Simulation summary

## Mg5ZnO6 in C2/m, Au atom occupying a Mg lattice site (site 3 of 3), 10% Au substitution
PBEsol results
total magnetization of the cell: 0.999 μB
maximum site-projected spin moment: 0.449 μB